{"compound": "MnVO₄", "space_group": "Pc, No. 7", "method": "r2SCAN+U", "nearest neighbours (V–O) [Å]": 1.72, "nearest neighbours (Mn–O) [Å]": 1.89}